Calculated properties

According to r2SCAN+rVV10, a surface O atom (bonded to 2 Sn, and to Ga of the adsorbate; 0.7 Å below the adsorbate-free surface's top heavy atom) beside the adsorbed product of the step O-H* + GaEt3 → O-GaEt2* + C2H6 on hydroxylated SnO2(110) surface of rutile carrying 4.7 terminal plus 4.7 bridging OH per nm² (θ = 0.78 nm⁻²) (remark: the product may have lower forms) has a min. O-Sn bond distance of 2.05 Å, a d_max(O–Sn) of 2.06 Å and a distance from surface O to the bonded Ga atom of the adsorbate of 1.95 Å.